Computed values

| Compound | Symmetry | Case | Functional | Remark | Result |
|---|---|---|---|---|---|
| strontium calcium tungsten oxide Sr2CaWO6 | P2_1/c | F_{O} defect, at (0.27, 0.73, 0.45) on a 4e lattice site | r2SCAN with HSE06 band edges | further charges may be stable | (+/0) CTL above the VBM 3.74 eV; (+/0) CTL below the CBM 0.89 eV |
| ordered Mg0.75Hg0.25S | Pmn2_1 | Mg_{i} defect | HSE | further charges may be stable | (2+/0) CTL above the VBM 2.13 eV; (2+/0) CTL below the CBM 1.09 eV |